DFT results

one NH3 molecule on suspended single-layer hexagonal BN containing an 16-atom vacancy of four rings fused as in pyrene, with 10 edge atoms each passivated by a single H, saddle-point configuration for permeation, upper denotes one of the optimized defect's two different faces by r2SCAN+rVV10 → ν_harm of the permeant's 7th highest vibration with the membrane immobilised 200 cm⁻¹, ν_harm of the permeant's 8th highest vibration with the membrane immobilised 131 cm⁻¹, imaginary wavenumber along the reaction path (frozen sheet) 137 cm⁻¹
monoclinic HfO2, defect pair of Sn incorporated on the Hf sublattice and W incorporated on the Hf sublattice, charge 0, spin 1, about C1 symmetry, nucleus: Sn with 7 O at 2.03 to 2.35 Å, part of the defect, 3.41 Å from the atom with the most spin by hybrid DFT (HSE06) (remark: the isotropic part lacks core polarization) → a_iso(¹¹⁹Sn) -407 MHz, ¹¹⁹Sn dipolar hyperfine coupling T (A∥ = a_iso + 2T) -4.44 MHz
Co_i in amorphous As2Se3, net charge 0, mean of per-cell minimum-energy sites by DFT (r2SCAN) (remark: a learned potential made the glass; the guest binds to a flaw of the glass in some cells) → net Bader charge of Co 0.60 e, total magnetization 2 Bohr magnetons
bare tetragonal SrTiO3(001), TiO2-ended, ordered monolayer of the alcohol C10H5F17O (R-OH → RO* + H*, R = 1H,1H,2H,2H-perfluorodecyl, H* on a surface anion), 2.2 × 10¹⁴ molecules/cm², 2 per cell by rev-vdW-DF2 (remark: not checked against measurements) → average reaction energy per adsorbate (uncoated surface and gas as reference, negative = favourable) -2.10 eV, area-normalized reaction energy with respect to the uncoated substrate and the vapor (negative values favorable) -4.6 eV/nm²
reaction Ir(MeCp)(chd)* → Ir(cyclo[C(CH2)CHCHCHCH])(chd)* + H* on Ir(100), chd: 1,3-cyclohexadiene by rev-vdW-DF2 (remark: this method puts whole depositions too far uphill; an adsorbate's ring lies on the surface, and has nearly left its metal) → reaction energy relative to isolated adsorbed species, without coadsorbate interactions -1.39 eV
hexagonal GeO2, defect pair of Al incorporated on the Ge sublattice and Hf incorporated on the Ge sublattice, charge 0, spin 1/2, about C1 symmetry, nucleus: Al with 4 O at 1.71 to 1.81 Å, part of the defect, 1.81 Å from the atom with the most spin by r2SCAN on HSE06 geometries (remark: HSE06, which gave the structure, may spread the hole too far; the isotropic part lacks core polarization) → ²⁷Al isotropic hyperfine coupling constant -29.0 MHz, b(²⁷Al) = (A∥ − A_iso)/2 0.49 MHz
monoclinic ZrO2 [P21/c], Be on Zr's site, charge -1, spin 1/2, about C1 symmetry, nucleus: Zr with 7 O at 2.05 to 2.21 Å, 2.2 Å from the atom with the most spin by hybrid DFT (HSE06) (remark: this charge is never the stable one; the isotropic part is numerically unsure by about 3 MHz; the isotropic part lacks core polarization) → ⁹¹Zr hyperfine interaction tensor eigenvalue closest to zero 12.0 MHz, A(⁹¹Zr) principal value (middle in magnitude) 14.0 MHz, largest-magnitude principal value of the ⁹¹Zr hyperfine tensor 15.0 MHz
non-crystalline In-Ga oxide of metal composition In:Ga = 2:1, O atom (neighbours Ga at 1.88 Å (which has 5 O), In at 2.03 Å (4 O), In at 2.28 Å (6 O), In at 2.31 Å (6 O); 3.87 Å from the defect) at an O vacancy (charge +2; the missing O was bonded to 2 In and 1 Ga; nearest metals Ga at 2.0 Å, In at 2.0 Å, In at 2.5 Å, In at 3.4 Å and In at 3.4 Å) by HSE06 on r2SCAN geometries (remark: such values missed their lab check; a learned potential made the glass) → ¹⁷O C_Q -3.24 MHz, asymmetry ηQ of the quadrupole coupling tensor 0.42
gas-phase reaction Hf(CH3)2Cp2 + SiH(NH2)3 → HfH(CH3)2Cp + Si(NH2)3(cyclo[CHCHCHCHCH]), second reactant: a molecular model of a hydride on nitride; surface modeled: silicon nitride by ωB97M-V//ωB97X-D3(BJ) (remark: not checked against measurements) → enthalpy change from reactants to products at 298 K 176.9 kJ/mol, reaction free energy ΔG at 100 °C and 1 bar 158.1 kJ/mol, reaction free energy ΔG at 200 °C and 1 bar 153.7 kJ/mol, reaction free energy ΔG at 300 °C and 1 bar 149.3 kJ/mol, reaction free energy ΔG at 400 °C and 1 bar 144.9 kJ/mol
α-cristobalite SiO2(101) surface with 4.9 single silanol groups per nm², surface O atom (bonded to Si, and to Mo of the adsorbate; 0.4 Å below the adsorbate-free surface's top heavy atom) beside the adsorbed product of the step O-H* + Mo(NMe2)4 → O-Mo(NMe2)3* + HNMe2, coverage 0.61 × 10¹⁴ cm⁻² by r2SCAN on r2SCAN+rVV10 geometries (remark: the product may have lower forms) → atoms-in-molecules (AIM) charge on O in the ground state -1.44 e, Bader atomic charge q(O) in the core-hole final state, hole charge counted -0.84 e
rutile SnO2 [P4_2/mnm], defect pair of Ga incorporated on the Sn sublattice and Ta incorporated on the Sn sublattice, charge +1, spin 1/2, about Cs symmetry, nucleus: Sn with 6 O at 2.05 to 2.09 Å, 4.73 Å from the atom with the most spin, mean of 2 alike by hybrid DFT (HSE06) → local spin population from Voronoi analysis 0.000 electrons, d-projected spin magnetization within the atom's PAW sphere 0.001 electrons
reaction H2* → 2 H* on C-precovered (10.0 nm⁻²), Al-terminated Al3Ta(110), simulation cell of 1.4 nm² in the surface plane by harmonic transition-state theory on r2SCAN+rVV10//rev-vdW-DF2 (remark: the same calculation in rev-vdW-DF2 missed its lab check on clean surfaces' barriers; the surface itself rearranges; counts from the reactant's rearranged layer; may include a further rebuilding of the surface; a lower path may have been missed) → log10 of the probability of reaction per impinging gas molecule at 300 °C, provided the layer does not block it -4.2
the reaction Al(CH3CH(CH2)CH3)2(iPr-amd)* → Al(CH3CH(CH2)CH3)(iPr-amd)* + CH3CH(CH2)CH3* on Al-terminated Ni2Al3(10-11), iPr-amd: N,N'-diisopropylacetamidinate by rev-vdW-DF2 → transition-state Al–C bond length for the bond being broken 2.36 angstrom, ν‡ (magnitude of the imaginary frequency, fixed slab) 484 cm⁻¹, q_ads(TS), net Bader charge -1.83 e, ZPVE correction to the forward barrier height -0.03 eV
amorphous indium gallium zinc oxide with an atomic ratio of In:Ga:Zn = 3:1:1, Zn atom (bonded to 3 O; to 4 O without the defect; 1.79 Å from the defect) at an O vacancy (charge 0; the missing O was bonded to 2 In and 2 Zn; nearest metals Zn at 1.6 Å, Zn at 1.8 Å, In at 1.8 Å, In at 2.5 Å and Zn at 3.7 Å) by HSE06 on r2SCAN geometries (remark: such values missed their lab check; a learned potential made the glass) → ⁶⁷Zn quadrupole coupling constant (C_Q) 19.4 MHz
Si3H8* → SiH3SiH2SiH2* + H* on Ni/Si-terminated NiSi(111) with 1.9 (Cp) per nm² already adsorbed, simulation cell of 1.54 nm² in the surface plane by r2SCAN+rVV10//rev-vdW-DF2 (remark: not checked against measurements) → reaction energy relative to isolated adsorbed species, without coadsorbate interactions -1.48 eV
Si–Si bond-breaking reaction of NH4⁺/F⁻ with SiH2(OH)-SiH3, a cluster model for silicon, in water, with 3 extra waters treated explicitly, 1 mol L⁻¹ preassembled etchant, via an associative path other than the lowest path identified by ωB97M-V/SMD//B3LYP-D4 (remark: this method missed its lab check) → Gibbs free energy barrier at 25 °C (largest rise from the reactants or any preceding minimum) 59.8 kJ/mol
Si-Si bond oxidation by CH3CO3H with HF in aqueous solution, SiF3-SiH3 cluster model of silicon, 3 additional explicit water molecules, 1 M preassociated etchant, stepwise oxidation by PBE0-D3(BJ)/SMD//B3LYP-D4 (remark: this method missed its lab check) → ΔG of the reactant complex vs. separated reactants (25 °C) 25.2 kJ/mol, ΔG‡(TS1) relative to separated reactants (Si–O formation + 3 H transfers, 25 °C) 29.8 kJ/mol, Gibbs free energy of the intermediate (adduct) relative to the separated reactants at 25 °C 24.1 kJ/mol, Gibbs free energy of TS2 (Si–O bond formation, Si–Si and O–O bond cleavage) relative to the separated reactants at 25 °C 38.9 kJ/mol, ΔG of the product complex vs. separated reactants (25 °C) -522.0 kJ/mol
initially bare ZrN(100), after adsorbing 9.5 F per nm², reaction F(g) → F(surface), 0.84 nm² cell by RPBE//r2SCAN+rVV10 (remark: not checked against measurements; a rebuilt layer, which a real surface needn't reach; its electronic state is in doubt) → mean ΔE_rxn from zero up to this coverage -5.37 eV
amorphous-phase CaMgSi2O6, reaction Si-O + NH3 → Si-NH2 + H-O of one molecule with one Si-O bond, at one 1.6 Å bond picked as typical, with the attacked Si bonded to 4 O, and the leaving O to 1 Si, 1 Mg and 1 Ca at angles of 118° and 144° to the bond, before the molecule comes by r2SCAN+rVV10 (remark: a learned potential made the glass) → partial charge of the attacked silicon from Bader analysis 3.22 e, Bader charge on the leaving O atom -1.62 e
the gas-phase protolysis Ru(CH3)Cp(CO)2 + HBr → RuCpBr(CO)2 + CH4 by ωB97M-V//ωB97X-D3(BJ) (remark: this method missed its lab check on activation energies) → enthalpy of the singlet transition state for step 2 of 2 relative to the separated reactants at 298 K 44.5 kJ/mol
[Fe(C5H11NO2S)(OH)(H2O)4]²⁺(aq), octahedral, sextet, ligand bound by 1 carboxyl O, protonated at amine N; ligand, in any protonation state: L-methioninate by ωB97M-V/SMD//B3LYP-D4 with 12 explicit outer waters → total intrinsic atomic orbital (IAO) charge on the outer waters 0.55 e
solid Os(C7H7O)(C5H5) (C7H7O has SMILES CC([O-])=C1C=CC=C1), hypothetical molecular crystal built by substitution into the Ru analogue's structure, P21/c, 4 f.u. per primitive cell by rev-vdW-DF2 → mean r(Os–C) 2.200 angstrom, min. intermol. O-H dist. 2.34 angstrom, min. intermol. C-H dist. 2.71 angstrom, minimum intermolecular H–H distance 2.19 angstrom, min. intermol. Os-C dist. 4.19 angstrom
amorphous GeSe2, reaction Ge-Se + HF → Ge-F + H-Se of one molecule with one Ge-Se bond, at one 2.37 Å bond picked as typical, with the attacked Ge bonded to 4 Se, and the leaving Se to 2 Ge at an angle of 98° to the bond by transition-state theory on r2SCAN+rVV10 (remark: not checked against measurements; a learned potential made the glass; the highest of 2 saddles; no tunnelling or back reaction) → lg A at 900 °C (prefactor A in s⁻¹, incl. ZPVE contribution) 12.7
MgO [Fm-3m], defect pair of B incorporated on the Mg sublattice and N incorporated on the O sublattice, charge 0, atom: N with 1 B at 1.41 Å and 5 Mg at 2.12 to 2.28 Å, part of the defect by DFT (r2SCAN) → QTAIM atomic charge of N in the ground state -2.29 e